crystal & symmetry & case & theory & remark & result \\
\hline
Al$_{3}$Ti & I4/mmm & interstitial Ar diffusion, stable configuration: substitutional Ar on the Al sublattice plus the ejected Al atom & r2SCAN+rVV10 on rescaled r2SCAN geometries & not checked against measurements; the lowest interstitial has a host atom off its site, which may take a high barrier to reach; in the undisturbed crystal it would dissolve less, bind to vacancies much more strongly and perhaps move faster; reaching this path from the most stable site may cost more & migration energy for three-dimensional diffusion excluding zero-point energy 1.88 eV; activation energy for three-dimensional migration including r2SCAN zero-point energy 1.89 eV \\
TaB2 & P6/mmm & Cl migration by the interstitial mechanism & PBEsol on rescaled r2SCAN geometries & not checked against measurements; the real crystal is probably full of vacancies, unlike this ideal one; the small cell strains the interstitial, raising its energy; the small cell strains the saddle, raising its energy & migration energy for three-dimensional diffusion excluding zero-point energy 1.16 eV; activation energy for three-dimensional migration including r2SCAN zero-point energy 1.14 eV \\
AlTi & P4/mmm & interstitial Ar diffusion & RPBE on rescaled r2SCAN geometries & not checked against measurements; run without spin, though r2SCAN would give the crystal moments; reaching this path from the most stable site may cost more & migration energy for three-dimensional diffusion excluding zero-point energy 1.10 eV; activation energy for three-dimensional migration including r2SCAN zero-point energy 1.08 eV \\
N$_{3}$Ta$_{4}$ & I4/mmm & interstitial H diffusion & RPBE on rescaled r2SCAN geometries & not checked against measurements & migration energy for three-dimensional diffusion excluding zero-point energy 3.11 eV; activation energy for three-dimensional migration including r2SCAN zero-point energy 3.24 eV \\
CNTi$_{2}$ & I4$_{1}$/amd & interstitial B diffusion & r2SCAN+rVV10 on rescaled r2SCAN geometries & not checked against measurements & migration energy for three-dimensional diffusion excluding zero-point energy 1.22 eV; activation energy for three-dimensional migration including r2SCAN zero-point energy 1.20 eV \\
Mo3Si & Pm-3n & Cl migration by the interstitial mechanism & DFT-r2SCAN & not checked against measurements; one hop wasn't confirmed by a DFT saddle, so a barrier may be higher & migration energy for three-dimensional diffusion excluding zero-point energy 0.29 eV; 3D migration energy barrier E$_{m}$ with zero-point correction 0.28 eV \\
VC & Fm-3m & O migration by the interstitial mechanism, at rest O takes a site of C and pushes that atom out & RPBE on rescaled r2SCAN geometries & not checked against measurements; run without spin, though r2SCAN would give the crystal moments; a lower path may have been missed & migration energy for three-dimensional diffusion excluding zero-point energy 3.52 eV; activation energy for three-dimensional migration including r2SCAN zero-point energy 3.53 eV \\
NTa$_{2}$ & P$\bar{3}$1m & interstitial P diffusion, stable configuration: substitutional P on the N sublattice plus the ejected N atom & r2SCAN+rVV10 on rescaled r2SCAN geometries & not checked against measurements; the lowest interstitial has a host atom off its site, which may take a high barrier to reach; in the undisturbed crystal it would dissolve less, bind to vacancies more strongly and perhaps move faster; reaching this path from the most stable site may cost more & migration energy for three-dimensional diffusion excluding zero-point energy 3.34 eV; activation energy for three-dimensional migration including r2SCAN zero-point energy 3.33 eV \\
Si$_{2}$Ti & Cmcm & interstitial C diffusion & r2SCAN+rVV10 on rescaled r2SCAN geometries & not checked against measurements & migration energy for three-dimensional diffusion excluding zero-point energy 1.98 eV; activation energy for three-dimensional migration including r2SCAN zero-point energy 1.93 eV \\
SiTi & Pnma & interstitial I diffusion, stable configuration: substitutional I on the Si sublattice plus the ejected Si atom & PBEsol on rescaled r2SCAN geometries & not checked against measurements; the lowest interstitial has a host atom off its site, which may take a high barrier to reach; in the undisturbed crystal it would dissolve less, bind to vacancies much more strongly and perhaps move faster; the small cell strains the interstitial, raising its energy; the small cell strains the saddle, raising its energy & migration energy for three-dimensional diffusion excluding zero-point energy 2.55 eV; activation energy for three-dimensional migration including r2SCAN zero-point energy 2.55 eV \\
RuO2 & P42/mnm & N migration by the interstitial mechanism, at rest N takes a site of O and pushes that atom out & RPBE on rescaled r2SCAN geometries & not checked against measurements; run without spin, though r2SCAN would give the crystal moments & migration energy for three-dimensional diffusion excluding zero-point energy 1.29 eV; activation energy for three-dimensional migration including r2SCAN zero-point energy 1.25 eV \\
MoSi2 & I4/mmm & H migration by the interstitial mechanism & PBEsol on rescaled r2SCAN geometries & not checked against measurements & migration energy for three-dimensional diffusion excluding zero-point energy 0.83 eV; activation energy for three-dimensional migration including r2SCAN zero-point energy 0.79 eV \\
Ti & P6$_{3}$/mmc & interstitial Cl diffusion & RPBE on rescaled r2SCAN geometries & not checked against measurements & migration energy for three-dimensional diffusion excluding zero-point energy 1.45 eV; activation energy for three-dimensional migration including r2SCAN zero-point energy 1.43 eV \\
NiSi & Pnma & interstitial I diffusion, stable configuration: substitutional I on the Si sublattice plus the ejected Si atom & RPBE on rescaled r2SCAN geometries & not checked against measurements; the lowest interstitial has a host atom off its site, which may take a high barrier to reach; the small cell strains the interstitial, raising its energy; the small cell strains the saddle, raising its energy & migration energy for three-dimensional diffusion excluding zero-point energy 2.07 eV; activation energy for three-dimensional migration including r2SCAN zero-point energy 2.05 eV \\
AlOs & Pm$\bar{3}$m & interstitial I diffusion, stable configuration: substitutional I on the Al sublattice plus the ejected Al atom & DFT-r2SCAN & not checked against measurements; the lowest interstitial has a host atom off its site, which may take a high barrier to reach; the small cell strains the interstitial, raising its energy; the small cell strains the saddle, raising its energy; reaching this path from the most stable site may cost more & migration energy for three-dimensional diffusion excluding zero-point energy 1.18 eV; 3D migration energy barrier E$_{m}$ with zero-point correction 1.18 eV \\